First-principles data

## monoclinic Rb2HOCl(010) surface (P21/m), film thickness 6.6 Å
r2SCAN results
ionization energy: 4.43 eV